Q: What does DD-PBE0 give for the fluorine-on-oxygen substitutional defect in amorphous indium-gallium-zinc oxide (In:Ga:Zn molar ratio of 3:2:1) (O site with bonds of 1.89 Å to Ga, 1.94 Å to Zn, and 2.18 and 2.49 Å to In before substitution) (remark: a learned potential made the glass; not checked against measurements; one site in one model)?
A: The V_O filling energy per ½F2 (charge 0 vacant, +1 occupied, ε_F at the CBM, negative if energy is released) is -4.34 eV and the V_O filling energy per ½F2 (charge +2 vacant, +1 occupied, ε_F at the CBM, negative if energy is released) is -5.11 eV.

Task: estimate the HSE06 (relaxed in HSE06) result for F on O's site in amorphous In-Ga oxide (In:Ga = 2:1) (at an O site originally bonded to Ga at 1.81 Å, In at 2.14 Å, In at 2.28 Å) (remark: a learned potential made the glass; not checked against measurements; one site in one model).
Answer: V_O filling energy per ½F2 (charge 0 vacant, +1 occupied, ε_F at the CBM, negative if energy is released) -4.75 eV and V_O filling energy per ½F2 (charge +2 vacant, +1 occupied, ε_F at the CBM, negative if energy is released) -3.97 eV

Task: estimate the HSE06 (relaxed in HSE06) result for substitutional Cl at the O site in low-density amorphous InGaZnO4 (ρ = 5.24 g/cm³) (at an O site with original bond lengths of 1.82 and 1.89 Å (Ga–O) and 2.03 Å (Zn–O)) (remark: a learned potential made the glass; not checked against measurements; one site in one model).
Answer: V_O filling energy per ½Cl2 (charge 0 vacant, +1 occupied, ε_F at the CBM, negative if energy is released) -2.77 eV and V_O filling energy per ½Cl2 (charge +2 vacant, +1 occupied, ε_F at the CBM, negative if energy is released) -2.39 eV

Q: What does HSE06 (relaxed in HSE06) give for the nitrogen-on-oxygen substitutional defect in amorphous indium-gallium-zinc oxide (In:Ga:Zn molar ratio of 1:1:2) (O site with d(O–Zn) = 1.97 Å and d(O–In) = 2.12, 2.17, 2.30 Å in the defect-free cell) (remark: a learned potential made the glass; not checked against measurements, and a related check on crystals missed; one site in one model)?
A: The V_O filling energy per ½N2 (charge 0 vacant, -1 occupied, ε_F at the CBM, negative if energy is released) is 0.24 eV and the V_O filling energy per ½N2 (charge +2 vacant, -1 occupied, ε_F at the CBM, negative if energy is released) is 0.34 eV.

Q: What does HSE06 (relaxed in HSE06) give for N-doped amorphous Ga-Zn-O (one N_O, Ga:Zn = 1:5) (O site originally coordinated by Ga (1.81 Å) and two Zn (1.86 and 1.92 Å)) (remark: a learned potential made the glass; not checked against measurements, and a related check on crystals missed; one site in one model)?
A: The V_O filling energy per ½N2 (charge 0 vacant, -1 occupied, ε_F at the CBM, negative if energy is released) is 0.53 eV and the V_O filling energy per ½N2 (charge +2 vacant, -1 occupied, ε_F at the CBM, negative if energy is released) is 0.43 eV.

Task: estimate the HISS result for the nitrogen-on-oxygen substitutional defect in amorphous indium-gallium-zinc oxide (In:Ga:Zn molar ratio of 3:1:2) (at an O site with original In–O bond lengths of 2.10, 2.18, 2.21 and 2.27 Å) (remark: a learned potential made the glass; not checked against measurements, and a related check on crystals missed; one site in one model).
Answer: V_O filling energy per ½N2 (charge 0 vacant, -1 occupied, ε_F at the CBM, negative if energy is released) -0.35 eV and V_O filling energy per ½N2 (charge +2 vacant, -1 occupied, ε_F at the CBM, negative if energy is released) -0.64 eV

Task: estimate the HSE06 result for chlorine substituting for oxygen in amorphous In2O3 (at an O site with original In–O bond lengths of 2.06, 2.13, 2.21 and 2.44 Å) (remark: a learned potential made the glass; not checked against measurements; one site in one model).
Answer: V_O filling energy per ½Cl2 (charge 0 vacant, +1 occupied, ε_F at the CBM, negative if energy is released) -1.63 eV

Q: What does HSE06 give for Cl on O's site in amorphous In-Ga-Zn oxide (In:Ga:Zn = 5:1:6) (at an O site originally bonded to Ga at 1.84 Å, In at 2.06 Å, In at 2.16 Å) (remark: a learned potential made the glass; not checked against measurements; one site in one model)?
A: The V_O filling energy per ½Cl2 (charge 0 vacant, +1 occupied, ε_F at the CBM, negative if energy is released) is -0.74 eV and the V_O filling energy per ½Cl2 (charge +2 vacant, +1 occupied, ε_F at the CBM, negative if energy is released) is -1.46 eV.